Simulation summary

Compound; Symmetry; System; Theory; Remark; Substitutional energy [eV]
Ba2ZrTiO6; Fm-3m; Pb substituting for Ba, 1 in 8; SCAN; doubtful: it includes the strain energy of another functional's geometry; 4.66
hexagonal LiRbO; P6_3/mmc, #194; Pb substitutional on Li, substituted fraction x = 1/8; SCAN; doubtful: it includes the strain energy of another functional's geometry; 3.20
α-Si3N4; P31c; S substituting for N (site 2 of 4), 1 in 16; PBE+D3; doubtful: it includes the strain energy of another functional's geometry; 5.96
hexagonal AlSe; P-6m2, #187; S substitutional on Se (site 2 of 2), substituted fraction x = 1/16; r2SCAN+D3(BJ); -; -0.43
beta-SiC; -; N substitutional on C, substituted fraction x = 1/16; SevenNet-l3i5 (machine-learned potential); -; -1.11
trigonal Si2CGe; P3m1, #156; Ga substitutional on Si (4-fold site), substituted fraction x = 1/18; PET-MAD-S 1.6 (machine-learned potential); -; 0.12
pyrite-type PdSe2; -; Au substitutional on Pd, substituted fraction x = 1/8; DFT (PBE); doubtful: it includes the strain energy of another functional's geometry; 0.91
SnGeSi; P3m1; B substituting for Si (site 2 of 4), 1 in 12; PET-OMat-S (machine-learned potential); -; 1.43
cubic AlCsO2; Fd-3m, #227; Zn substitutional on Al, substituted fraction x = 1/8; SevenNet-0+D3(BJ) (machine-learned potential); -; 6.01
tetragonal Ti2ZrPb3O9; P4mm, #99; Bi substitutional on Pb (site 3 of 3), substituted fraction x = 1/6; vdW-DF-cx; doubtful: it includes the strain energy of another functional's geometry; 1.22
hexagonal ordered Hf0.5Zr0.5; P-6m2, #187; Sc substitutional on Zr, substituted fraction x = 1/18; DFT (PBE); -; -0.11
trigonal Mg4AsCl5; P31m, #157; Te substitutional on Cl (site 2 of 2), substituted fraction x = 1/15; DFT (PBEsol); -; 3.12
WC-type NbN; P-6m2, #187; P substitutional on N, substituted fraction x = 1/18; PET-MAD-S 1.6 (machine-learned potential); -; 2.87
ScSi2NbO8; I-4m2; Ga substituting for Si (site 2 of 2), 1 in 6; optB88-vdW; doubtful: it includes the strain energy of another functional's geometry; 5.28
monoclinic ordered Sn0.75Ge0.25O2; P2, #3; Sb substitutional on Sn (site 2 of 3), substituted fraction x = 1/6; DFT-LDA; -; 2.20
trigonal Zn3Hg3Se3Te2S; P31m, #157; Ga substitutional on Zn, substituted fraction x = 1/9; MACE-MPA-0 (machine-learned potential); -; 0.42
rhombohedral ordered Ge1.5Si1.5N4; R3, #146; C substitutional on N (next to 3 Si), substituted fraction x = 1/16; DFT (r2SCAN); doubtful: it includes the strain energy of another functional's geometry; 2.74
rhombohedral AlInO3; R32, #155; Cd substitutional on In, substituted fraction x = 1/8; DFT (PBE); doubtful: it includes the strain energy of another functional's geometry; 2.32
trigonal TaHfTe4; P-3m1, #164; Bi substitutional on Hf, substituted fraction x = 1/4; r2SCAN+D3(BJ); -; 3.41
SnGe2Si3N8; Pm; Al substituting for Ge (site 1 of 2), 1 in 4; PET-OMat-S (machine-learned potential); -; -1.65
kesterite-type ZnCu2GeTe4; -; Au substitutional on Zn, substituted fraction x = 1/5; rev-vdW-DF2; doubtful; 1.04
monoclinic ordered HfSnS3.5Te0.5; Cm, #8; Zr substitutional on Hf, substituted fraction x = 1/4; r2SCAN+rVV10; doubtful: it includes the strain energy of another functional's geometry; 0.04
hexagonal NbMoSe4; P-6m2, #187; W substitutional on Mo, substituted fraction x = 1/4; PET-OMat-S (machine-learned potential); doubtful: it includes the strain energy of another functional's geometry; 0.39
monoclinic YMg2B6; P2/m, #10; Hf substitutional on Y, substituted fraction x = 1/4; PET-OMat-S (machine-learned potential); -; -1.23